First-principles data

## amorphous InGaZnO4 of low density (5.24 g/cm³), O atom (bonded to 1 In and 3 Zn; 3.10 Å from the defect) at an O vacancy holding two H (charge 0; as two H on metals; the missing O was bonded to 2 In and 2 Zn; nearest metals Zn at 2.1 Å, In at 2.2 Å, Zn at 2.6 Å, In at 3.2 Å and Ga at 3.4 Å)
DFT-r2SCAN results
remark: not checked against measurements; a learned potential made the glass; includes a lasting rearrangement of the glass; with the core hole its sign may differ
initial-state ΔBE(O 1s) vs. the O mean in the defect-free film: 0.08 eV
initial-state O 1s core-level binding energy shift relative to the same atom in the defect-free structure: 0.12 eV

## non-crystalline Ga-Zn oxide of metal composition Ga:Zn = 1:1, Zn atom (neighbours O at 1.98, 2.03, 2.07, 2.09 and 2.16 Å; nearest metal Ga at 2.92 Å; 4.75 Å from the defect) at an O vacancy holding one H (charge 0; as H on metal; the missing O was bonded to 2 Ga and 1 Zn; nearest metals Ga at 1.8 Å, Ga at 2.0 Å, Zn at 2.4 Å, Ga at 3.6 Å and Ga at 3.7 Å)
HSE06 on r2SCAN geometries results
remark: not checked against measurements; a learned potential made the glass; the isotropic part lacks core polarization; this form is never the stable one in HSE06
⁶⁷Zn Fermi contact coupling constant: 9.0 MHz
zinc-67 principal hyperfine parameter A of smallest magnitude: 8.2 MHz
⁶⁷Zn hyperfine principal value (intermediate in magnitude): 8.7 MHz
⁶⁷Zn hyperfine principal value (largest in magnitude): 10.2 MHz

## the gas-phase addition MoO2Br2 + SiH2Cl2 → MoO(SiH2ClO)Br2Cl
r2SCAN-D4//ωB97X-D3(BJ) results
remark: not checked against measurements
enthalpy change of the reaction at 298 K: -24.1 kJ/mol

## fluorinated β-Ga2O3 (010) surface with an F coverage of 11.6 nm⁻², reaction GaI* + F* + SiI4(g) → GaI2* + SiFI3(g) at a top Ga atom (originally bonded to 3 F and 2 O), 1.37 nm² surface cell
ωB97M-V//r2SCAN+rVV10 results
remark: not checked against measurements; a state may be metastable; the surface is metastable, as it has a lower form
ΔE of ligand uptake: -0.18 eV

## amorphous MoO3 with an OH density of 4.1 nm⁻², as a model of native Mo oxide, reaction O-H* + Mo(cht)(CO)3 → O-Mo(CO)3(cht·H)* (Mo(cht)(CO)3 = tricarbonyl(cycloheptatriene)molybdenum), 1.46 nm² supercell
optB88-vdW//r2SCAN+rVV10 results
remark: r2SCAN+rVV10 missed its lab check on barriers; its electronic state is in doubt; one patch of a glass that a learned potential made
ΔE‡ relative to the separated reactants: 0.67 eV

## amorphous Al2O3 with 7.2 OH per nm², surface O atom (bonded to H and Al, and to Si of the adsorbate; 0.1 Å below the adsorbate-free surface's top heavy atom) beside intact adsorbed SiH3Cl, coverage 0.90 per nm²
r2SCAN+rVV10 results
remark: one small patch, and a learned potential made the glass; the surface is metastable, as it has a lower form; a bond of the surface opens
O-H bond distance: 0.96 Å
O-Al bond distance: 1.83 Å
interatomic distance of the O-Si bond (substrate to adsorbate): 1.92 Å

## HfF4 surface with (100) orientation, reaction Hf* + 4 F* + 4 Sn(acac)2(g) → Hf vacancy + Hf(acac)4(g) + 4 SnF(acac)(g) at a top Hf atom (originally bonded to 6 F), 1.52 nm² surface cell
r2SCAN+rVV10 results
remark: this method missed its lab check on which materials etch
energy of the overall reaction per atom removed: 2.69 eV

## non-crystalline In–Ga–Zn oxide with [In]:[Ga]:[Zn] = 2:2:1, In atom (with a share of the trapped electrons; neighbours O at 2.10, 2.12, 2.32 and 2.40 Å; nearest metal In at 2.77 Å; 2.47 Å from the defect) at interstitial H (charge -1; as a hydroxyl; nearest metals In at 2.5 Å, In at 2.7 Å, Ga at 2.8 Å, In at 2.8 Å and In at 2.9 Å)
DFT-r2SCAN results
remark: such values missed their lab check, which had only other elements; a learned potential made the glass; metals trap two of the electrons, and in HSE06 such forms are almost never as stable as charge +1; the sign means little, as η is near 1
¹¹⁵In NMR quadrupolar coupling parameter C_Q: -233 MHz
asymmetry parameter of the nuclear quadrupole interaction: 1

## gas-phase ion-pair formation e⁻ + InH2(OSiMe3) → InH(OSiMe3)⁺ + H⁻ + e⁻
ωB97M-V//ωB97X-D3(BJ) results
remark: not checked against measurements
thermochemical threshold Eth(0 K): 8.92 eV

## β-Si3N4, O(i)–O(N), charge -3, on the N site with 3 Si at 1.73 to 1.74 Å, atom: Si with 2 O at 1.76 to 1.78 Å, 3 N at 1.84 to 2.02 Å and 1 Si at 2.34 Å, 1.3 Å from the defect
r2SCAN ΔSCF results
remark: such values missed their lab check; the frozen core may make Si's shifts 10 to 20% too large
Si 2p core-level shift (CLS) referenced to the ideal bulk crystal: -2.53 eV
initial-state Si 2p binding-energy shift with respect to the pristine crystal: -2.14 eV
final-state relaxation contribution to the Si 2p BE shift from the perfect-lattice value: -0.39 eV

## pair of neutral Ge and Sr atoms in vacuum, lowest-energy electronic solution found, vs. two non-interacting atoms
scalar-relativistic r2SCAN results
remark: not checked against measurements
interatomic potential energy U(r) at r = 2.2 Å: 0.495 eV
interatomic potential energy U(r) at r = 2.4 Å: -0.691 eV
interatomic potential energy U(r) at r = 2.6 Å: -1.480 eV

## non-crystalline In–Ga–Zn oxide with [In]:[Ga]:[Zn] = 3:1:2, O vacancy (charge +1; the missing O was bonded to 2 In, 1 Ga and 1 Zn; nearest metals Ga at 1.8 Å, In at 2.2 Å, In at 2.6 Å, Zn at 2.7 Å and Ga at 3.7 Å)
LAK on r2SCAN geometries results
remark: not checked against measurements; a learned potential made the glass; it may ionize in a larger cell; this form is never the stable one in HSE06
standard deviation of the full EPR spectrum due to In, Ga and H hyperfine splittings: 110.4 mT
standard deviation of the complete electron paramagnetic resonance line shape from hyperfine coupling to all indium, gallium and hydrogen nuclei but the single largest contributor: 16.3 mT
spin PR (fraction of the ~170-atom supercell): 0.031

## gas-phase dissociative ionization e⁻ + RuCpCl → RuCp⁺ + Cl + 2 e⁻
ωB97M-V//ωB97X-D3(BJ) results
remark: not checked against measurements
thermochemical threshold Eth(0 K): 10.58 eV

## O-vacancy defect in a sandwich of Ru(0001), amorphous Al2O3 and Ru(0001), site coordinated to 2 Al and 1 Ru, 2.1 Å from the electrode's surface plane at interface 1, 10.5×10¹³ cm⁻²
DFT-r2SCAN results
remark: one site in one model; only its sign was checked against measurements
electron Schottky barrier shift (positive if the effective work function rises): -0.50 eV

## Al(N(CH3)2)2 adsorbed on Al/Sc-terminated Al3Sc(111)
r2SCAN+rVV10//rev-vdW-DF2 results
remark: the same calculation in rev-vdW-DF2 missed its lab check
formation energy taking Al(s), CH4(g), NH3(g) and H2(g) as the reference states: 2.31 eV

## monoclinic ZrO2 in P21/c, Cl on O's site, on the 4e site with 3 Zr + 1 O neighbours at a mean 2.21 Å
DD-RSH-CAM results
remark: a lower state may be missing; a charge may not be stable; this method missed its lab check on levels
ZPL position for hole capture by a center of charge 0: 5.74 eV
E_rel (h⁺ capture at q = 0): 1.01 eV
average vibrational quantum for hole capture by a center of charge 0: 63 meV
classical activation energy for non-radiative capture of a hole by the defect with charge 0: 5.54 eV
luminescence peak if a centre of charge 0 captures a hole radiatively: 4.73 eV
full width at half maximum of the emission band at room temperature for hole capture at charge 0: 0.65 eV